Calculated properties

Crystal; Symmetry; Case; Theory; Remark; Result
tetragonal hafnium zirconium vanadium nitride (HfZr3VN5); I4mm; (110) slab, slab thickness = 6.7 Å; r2SCAN; not the ground state; "average nearest-neighbor distance 2.164 Å; slab thickness between the outermost nuclei 4.765 Å; minimum nearest-neighbour distance 1.934 Å"
Rh4NiZn; C2/m; (010) surface, 7.9 Å film; r2SCAN; -; "average nearest-neighbor distance 2.524 Å; slab thickness between the outermost nuclei 6.384 Å; minimum nearest-neighbour distance 2.504 Å"
BaZnIn; C2/m; (010) surface, 10.0 Å film; PBEsol; -; "average nearest-neighbor distance 2.915 Å; slab thickness between the outermost nuclei 7.880 Å; minimum nearest-neighbour distance 2.501 Å"
monoclinic La-Ni-Cu compound La3Ni7Cu2 (100) surface; C2/m; slab thickness = 12.3 Å; r2SCAN; -; "average nearest-neighbor distance 2.547 Å; slab thickness between the outermost nuclei 11.27 Å; minimum nearest-neighbour distance 2.414 Å"
Y4ScAu5; P4/mmm; (110) surface, 9.9 Å film; r2SCAN; -; "average nearest-neighbor distance 2.917 Å; slab thickness between the outermost nuclei 7.777 Å; minimum nearest-neighbour distance 2.788 Å"
monoclinic AgNCO; P2_1/m; 2D sheet, 2-layer stack; r2SCAN+D3(BJ); -; "average nearest-neighbor distance 1.413 Å; distance between the outermost atomic planes 12.47 Å; average spacing between adjacent layers 5.607 Å"
orthorhombic Y-Ru-Rh compound Y6RuRh5 (010) surface; Cmmm; slab thickness = 21.5 Å; r2SCAN; -; "average nearest-neighbor distance 2.906 Å; slab thickness between the outermost nuclei 19.37 Å; minimum nearest-neighbour distance 2.774 Å"
monoclinic chromium titanium telluride (CrTi2Te4); C2/m; (110) slab, slab thickness = 7.2 Å; PBEsol; -; "average nearest-neighbor distance 2.643 Å; slab thickness between the outermost nuclei 6.546 Å; minimum nearest-neighbour distance 2.586 Å"
hexagonal Au-Cu compound Au3Cu (10-11) surface; P6_3/mmc; slab thickness = 10.1 Å; r2SCAN; -; "average nearest-neighbor distance 2.685 Å; slab thickness between the outermost nuclei 9.116 Å; minimum nearest-neighbour distance 2.563 Å"
Mg2Zn3S5; Imm2; (100) surface, 3.9 Å film; HSE06; -; "average nearest-neighbor distance 2.279 Å; slab thickness between the outermost nuclei 2.495 Å; minimum nearest-neighbour distance 2.252 Å"
hexagonal U-Hg compound UHg2 (10-11) surface; P6/mmm; slab thickness = 9.8 Å; PBEsol; -; "average nearest-neighbor distance 2.739 Å; slab thickness between the outermost nuclei 8.278 Å; minimum nearest-neighbour distance 2.398 Å"
Ga3Al2P3Sb2; R3m; (11-20) surface, 8.1 Å film; r2SCAN; -; "average nearest-neighbor distance 2.401 Å; slab thickness between the outermost nuclei 7.245 Å; minimum nearest-neighbour distance 2.317 Å"